We ran r2SCAN+rVV10 on Ba6SbI5 [C2/m] and found that its mean atomic volume is 42.2 Å3/atom.
We ran hybrid DFT (HSE06) on Li3AgCl4 [Pmn21] and found that its calculated minimum direct band gap is 5.20 eV and its calculated band-gap energy (incl. SOC) is 5.13 eV.
When Ga2PtMgCa [Imm2, #44] is calculated with DFT (r2SCAN), the nearest-neighbour Pt–Ga distance is 2.46 Å, the nearest-neighbour Mg–Pt distance is 2.60 Å and the nearest-neighbour Ca–Ga distance is 3.21 Å.
We ran DFT (r2SCAN) on TlPd6Sc [P4/mmm, #123] and found that its N(E_F) including spin-orbit coupling is 0.55 per eV per atom.
When AlPtLaO6 [P312, #149] is calculated with hybrid DFT (HSE06), the calculated VBM–CBM gap is 0.44 eV.
We ran DFT (r2SCAN) on barium oxide [P6_3/mmc, #194] and found that its conduction-band effective mass is 0.65 m_e. In the lab, BaO (phase not stated) shows an electron mass of 0.59 m_e (600 K, Hall mobility).
We ran r2SCAN+U on Ca2MoF8 [C2/m] and found that its rigidity modulus is 20.5 GPa, its Young's modulus E is 52.2 GPa, its Poisson's ratio ν is 0.27, its mass density is 3.39 g cm⁻³, its bulk modulus under hydrostatic loading is 29.4 GPa and its A_U is 3.2.
We ran DFT (r2SCAN) on the 119Sn Mössbauer spectrum of Nd3Rh4Sn13 [Pm-3n] and found that its mean isomer shift δ with respect to CaSnO3 or SnO2 is 2.15 mm/s.
We ran r2SCAN+U on AmU2O6 [P2, #3] and found that its mass density is 11.13 g cm⁻³.
When AlCu2Br6 [Ibam, #72] is calculated with r2SCAN+rVV10, the total magnetic moment per atom is 0.11 μB per atom.
We ran r2SCAN+rVV10 on SnBi2S4 [C2/m, #12] and found that its calculated VBM–CBM gap is 0.55 eV. As measured, SnBi2S4 (hexagonal) has a band gap of 0.54 eV.
We ran DFT (r2SCAN) on Al3Cu2NiZr2Sc [Amm2, #38] and found that its copper 3d occupation number per atom is 9.6, its Cu 3d-band center vs. E_F (occupied states) is -3.52 eV, its aluminum 3p occupation number per atom is 2.6 and its Al 3p-band center vs. E_F (occupied states) is -2.87 eV.
When ZrSc2La [R3m, #160] is calculated with DFT (r2SCAN), the nearest-neighbour Sc–Zr distance is 3.16 Å and the shortest La–La bond length is 3.38 Å.
When PdNiLa [P-6m2, #187] is calculated with DFT (r2SCAN), the R at λ = 450 nm is 55 %, the R at λ = 550 nm is 56 %, the R at λ = 633 nm is 56 % and the R at λ = 650 nm is 56 %.
We ran DFT (r2SCAN) on Np2TlK3O9 [P-3m1, #164] and found that its mean atomic volume is 15.3 Å3/atom.
When IrVSi [Pnma, #62] is calculated with DFT (r2SCAN), the N(E_F) including spin-orbit coupling is 0.07 per eV per atom and the atomization energy per atom with SOC is 6.01 eV per atom.